DFT results

## dangling bond on a silicon atom with two Si and one O nearest neighbors, in the vicinity of the Al<sub>2</sub>O<sub>3</sub>/Si(001) interface, 0.6 Å into the Si from interface 1, the upper (001) face of Si against Al2O3, total charge 0, reaction: Si• + H2S → Si-SH + H
r2SCAN+rVV10 results
remark: one path at one site in one model; the bonds that change differ from those named; the released atom ends up bonded, not free; only one step of a longer route, starting from an intermediate; not checked against measurements
energy of the transition state relative to the neutral dangling bond alone and H2S in the gas: 0.61 eV
energy of the final state relative to the neutral dangling bond alone and H2S in the gas: 0.37 eV